Computed values

initially bare Ge(100), with buckled dimers (p(2×2)), after adsorbing 6.3 N per nm², 1.28 nm² cell by r²SCAN+rVV10 (remark: a rebuilt layer, which a real surface needn't reach; this method missed its lab check on level shifts) → shift of the vacuum level from the unmodified surface (against the potential deep in the slab) -0.10 eV
hydroxylated monoclinic HfO2(-111) surface bearing 2.3 terminal OH/nm² and 2.3 bridging OH/nm², after 4.6 OH/nm² were substituted by Cl, 1.31 nm² surface cell by RPBE//r²SCAN+rVV10 → shift of the vacuum level from the unmodified surface (against the potential deep in the slab) 1.05 eV
initially bare β-Si3N4(10-10), after replacing 3.0 N per nm² by 3 Cl each, 1.32 nm² cell by r²SCAN+rVV10 (remark: a rebuilt layer, which a real surface needn't reach; this coverage is unstable against its neighbours, or a lower structure was missed) → shift of the vacuum level from the unmodified surface (against the potential deep in the slab) -0.05 eV
fluorinated bixbyite In2O3(111), with 3.4 bridging F per nm², after replacing 1.7 O per nm² by 2 F each, 1.78 nm² cell by RPBE//r²SCAN+rVV10 → shift of the vacuum level from the unmodified surface (against the potential deep in the slab) 0.22 eV
bare buckled-dimer Si(100), p(2×2) cell, following chlorine adsorption to 8.5 × 10¹⁴ cm⁻², 1.18 nm² surface cell by HSE06//r²SCAN+rVV10 (remark: a rebuilt layer, which a real surface needn't reach; r2SCAN+rVV10 missed its lab check on level shifts) → shift of the vacuum level from the unmodified surface (against the potential deep in the slab) 0.71 eV
initially bare Si0.5Ge0.5(100), with buckled dimers (p(2×2)), after adsorbing 13.1 F per nm², 1.23 nm² surface cell by r²SCAN+rVV10 (remark: a rebuilt layer, which a real surface needn't reach; one random arrangement of the alloy; this method missed its lab check on level shifts) → shift of the vacuum level from the unmodified surface (against the potential deep in the slab) 1.21 eV
α-quartz SiO2(0001) with 9.7 geminal silanols per nm², after adsorbing 1.4 HCl per nm², 1.44 nm² cell by rev-vdW-DF2//r²SCAN+rVV10 → shift of the vacuum level from the unmodified surface (against the potential deep in the slab) 0.24 eV
initially clean monoclinic ZrO2(-111) with 5.3 HCl per nm² adsorbed, 1.33 nm² surface cell by RPBE//r²SCAN+rVV10 (remark: a rebuilt layer, which a real surface needn't reach) → shift of the vacuum level from the unmodified surface (against the potential deep in the slab) 1.17 eV
clean (10-10) surface of GaN following HCl adsorption to a coverage of 1.0 molecules/nm², 0.99 nm² surface cell by r²SCAN+rVV10 → shift of the vacuum level from the unmodified surface (against the potential deep in the slab) 0.45 eV
initially bare anatase TiO2(101), after replacing 0.9 O per nm² by S, 1.16 nm² cell by RPBE//r²SCAN+rVV10 → shift of the vacuum level from the unmodified surface (against the potential deep in the slab) 0.18 eV
rearranged OH-terminated amorphous Al2O3 with 1.8 OH/nm² replaced by Br, 1.11 nm² surface cell by HSE06//r²SCAN+rVV10 (remark: a rebuilt layer, which a real surface needn't reach; one patch of a glass that a learned potential made) → shift of the vacuum level from the unmodified surface (against the potential deep in the slab) 1.46 eV
H/AlN(10-10) with 4.3 H atoms nm⁻² adsorbed on the originally clean surface, 0.93 nm² surface cell by rev-vdW-DF2//r²SCAN+rVV10 → shift of the vacuum level from the unmodified surface (against the potential deep in the slab) 0.37 eV